First-principles data

[PBEsol] LaLi3Al2 [P6/mmm], -0.5% strain applied along the [11-20] axis: mean atomic volume = 21 Å3/atom
[PBEsol] cubic ferroferric oxide, +1.5% [110]/[001] shear strain: density of states within about 0.4 eV of the Fermi energy = 0.507 states/eV per atom, spin polarization P close to the Fermi level = -67.12 %, largest local magnetic moment (spin contribution) = 3.499 Bohr magnetons, E_strained − E_unstrained = 0.379 meV/atom, shear stress τ = 0.927 GPa [lab value: unstrained Fe3O4 (Fd-3m): ordered moment = 3.82 μB (single crystal, for Fe, 298 K, A (tetrahedral) site, 1.2% Ti, room temperature uncertain)]
[SevenNet-0 (machine-learned potential)] K2AgCuTe2 [P-6m2]: mean atomic volume = 32 Å3/atom
[HSE06+D3] C8H4N2O2 [P21/c]: ρ = 1.540 g/cm3, average nearest-neighbor distance ⟨d_NN⟩ = 1.217 angstrom, a = 3.812 angstrom, unit cell dimension b = 16.20 angstrom, lattice constant c = 6.683 angstrom, conventional-cell β = 123.2 deg
[EV93] Na4Al4As3P [P1]: directionally averaged hole effective mass (harmonic mean) = 0.660 m_e
[PBEsol+DMFT] Ti2VSe6 [C2/m], on the lattice of Mo2VSe6: max. long-lived d moment (PM state) = 0.765 Bohr magnetons, instantaneous d-shell moment (maximum over sites) = 1.953 Bohr magnetons, mass enhancement m*/m = 1.450
[PBEsol] UPd2Ga2 [I4/mmm]: enthalpy of formation = -0.3 eV atom⁻¹
[r2SCAN] Cd4SnTe5 [R-3m]: mean atomic volume = 29 Å3/atom
[r2SCAN] Cu3Ag6In2 [C2/m], constrained to the Au3Ag6In2 lattice: compression modulus = 60 GPa
[r²SCAN+D3(BJ)] tantalum disulfide (TaS2) [Fmm2], initial structure Fmm2: enthalpy of formation = -1.3 eV atom⁻¹ [lab value: TaS2 (phase not stated): formation enthalpy = -354 kJ/mol, or -1.223 eV/atom (298.15 K)]
[LAK] potassium cyanamide (K2CN2) [C2/m] (remark: doubtful): directionally averaged hole effective mass (harmonic mean) = 3.233 m_e
[rev-vdW-DF2] Ge2SnS3Se3 [P3m1]: enthalpy of formation = -0.3 eV atom⁻¹